First-principles data

r²SCAN+D3 predicts that AlAs has a static dielectric constant of 10.1. In the lab, it shows a static permittivity of 10.1 (zincblende, 300 K). r²SCAN+D4 gives 2H-SnS2 (P-3m1) a static dielectric constant of 13.0. Experiment gives SnS2 (P-3m1) a static permittivity of 17.8 (in the basal plane, infrared reflectivity). revPBE predicts that rocksalt RbCl (Fm-3m) has a static dielectric constant of 6.8. As measured, it has a static permittivity of 4.92 (298 K). PBEsol predicts that ZnGd2BaO5 (Pnma) has a static dielectric constant of 23.8. When it is measured, the static permittivity is 17.2 (ceramic, at 9.8 GHz). PBE+D3 predicts that rocksalt KBr has a static dielectric constant of 5.0. Experimentally, KBr (Fm-3m) has a static permittivity of 4.9 (B1, at 100 Hz to 10 GHz). r²SCAN+rVV10 gives rhombohedral B4C a static dielectric constant of 8.8. Experimentally, B4C (R-3m) has a static permittivity of 10 (rhombohedral). r2SCAN gives In2Te3 (Imm2) a static dielectric constant of 12.4. In experiments on In2Te3 (F-43m), the static permittivity is 16 (298 K). HSE06 gives N6H24Sb4S3O12F12 (P3) a static dielectric constant of 9.9. Experimentally, N6H24Sb4S3O12F12 (P3) has a static permittivity of 7.6 (single crystal, along a, independent of temperature). B3LYP predicts that ZrSiO4 (I41/amd) has a static dielectric constant of 12.5. As measured, it has a static permittivity of 12 (zircon, ceramic, approximate value). HSE06+D3 gives Al2Be3Si6O18 beryl a static dielectric constant of 5.2. Experiment gives Al2Be3Si6O18 (P6/mcc) a static permittivity of 6.75 (beryl). LDA gives ZnTe (F-43m) a static dielectric constant of 11.3. In experiments on ZnTe (F-43m), the static permittivity is 10.4 (zincblende). r²SCAN+D3 gives sillenite Bi12GeO20 a static dielectric constant of 34.1. Measurements on it find a static permittivity of 38.6 (for longitudinal-wave transducer element).